compound  case  theory  remark  reaction energy (from the separated reactants to the adsorbed products) [eV]  reaction energy (from the separated reactants to the separated products) [eV]  desorption energy of the gaseous product [eV]
a-Ta2O5 slab with 4.7 surface OH per nm²  reaction Ru(PhEt)(Et-chd) → Ru(PhEt)* + Et-chd (Ru(PhEt)(Et-chd) = (1-ethyl-1,4-cyclohexadiene)(ethylbenzene)ruthenium), 1.27 nm² cell  HSE06-D3(BJ)//r²SCAN+rVV10  not checked against measurements; one patch of a glass that a learned potential made; the slab has a lower form  0.18  0.71  0.53